Si(OEt)4 adsorbed on α-quartz SiO2(0001) with 9.7 geminal silanols per nm², coverage 0.70 per nm², intact by rev-vdW-DF2//r2SCAN+rVV10 (remark: the same calculation in r2SCAN+rVV10 missed its lab check) => energy of adsorption, negative when adsorption is favorable -0.74 eV